Zr8In2C3N3 in P-3m1, neutral C vacancy (site 1 of 2), 48-atom cell, from the pure elements
functional: DFT-HSE06
remark: doubtful: it includes the strain energy of another functional's geometry
formation energy E_f: 1.94 eV